DFT results

adsorbate-free cubic-phase TaN(100) with structural distortion, surface Ta atom (bonded to 5 N, and to F of the adsorbate; 0.5 Å below the adsorbate-free surface's top heavy atom; one of 3 alike) beside reacted hexafluorobutadiene (split into C4F2 (on N and Ta) and 4 × F (on Ta)), areal coverage of 0.65 per square nanometer; RPBE ΔSCF on r²SCAN+rVV10 geometries (remark: its lab check passed, but had no case like this; the thin slab distorts; the surface is metastable, as it has a lower form; the slab is probably too thin, so it may be 0.4 eV off; its calibration, in a metal, may not carry over; other products may be lower); Ta 4f7/2 binding energy (referenced to the Fermi level, calibrated to one measured line) 24.07 eV